First-principles data

## Ca<sub>2</sub>FeGe<sub>3</sub>Ir<sub>4</sub> [P-4m2]
PBEsol results
remark: not the ground state
lattice constant a: 4.118 Å
lattice constant c: 10.26 Å